First-principles data

Compound, Space group, Case, Functional, Remark, Excess energy per unit surface area vs. the bulk and free H2 molecules [J/m^2]
ordered Si0.5Ge0.5(11-20) slab, "P3m1, trigonal", H-capped slab of thickness 7.9 Å, rev-vdW-DF2, doubtful: it includes the strain energy of another functional's geometry, 0.365
diamond-cubic Ge, Fd-3m, "(001) surface, 5.7 Å film, hydrogen-capped", DFT (PBEsol), -, 0.596
hexagonal diamond (C), -, "(10-10) face, H-capped slab of thickness 8.7 Å", PBE+D3(BJ), -, -0.466
3C-SiC(1 1 0) slab, -, H-capped slab of thickness 15.4 Å, DFT (PBE), doubtful: it includes the strain energy of another functional's geometry, -0.073
Si(0 0 1) slab, -, H-capped slab of thickness 6.8 Å, DFT-LDA, -, 0.352
SnSi2Ge3(0 1 0) slab, "Imm2, orthorhombic", H-capped slab of thickness 6.0 Å, SevenNet-0 (machine-learned potential), -, 0.062
ordered Sn0.25Ge0.75(10-10) slab, "P-3m1, trigonal", H-capped slab of thickness 3.6 Å, DFT (PBEsol), -, 0.284
ordered Sn0.5Ge0.5(11-20) slab, "P3m1, trigonal", H-capped slab of thickness 4.3 Å, DFT-LDA, doubtful: it includes the strain energy of another functional's geometry, 0.302